Computed values

We ran VASP (r²SCAN) with the Fermi model on a layer of silicon 20 nm thick containing 4×10¹⁹ cm⁻³ phosphorus on a substrate doped with gallium to 1×10¹⁸ cm⁻³, following heat treatment at 1200 °C for 0.008 seconds and found that its R_sheet is 1030 Ω/sq and its electrically active surface concentration is 4.00 10¹⁹ cm⁻³.
We ran our DFT code (PBEsol) on 20 nm of Si with 1×10²⁰ cm⁻³ P on 1×10¹⁸ cm⁻³ B, after 0.1 s at 1250 °C and found that its R_sheet is 470 Ω/sq and its electrically active surface concentration is 8.78 10¹⁹ cm⁻³.
We ran our DFT code (PBEsol) on Si wafer with 1×10¹⁸ atoms/cm³ In in the bulk and 1×10²¹ atoms/cm³ P initially in the top 60 nm after a 1250 °C, 0.001 s drive-in at 3× the interstitial level and found that its R_sheet is 76.6 Ω/sq and its electrically active surface concentration is 42.6 10¹⁹ cm⁻³.
When Si:As (34 nm, 4×10²⁰ cm⁻³) on Si:B (5×10¹⁸ cm⁻³) annealed for 0.007 s at 1250 °C with 10× interstitials is calculated with VASP (LDA), the R_sheet is 149 Ω/sq and the electrically active surface concentration is 29.1 10¹⁹ cm⁻³.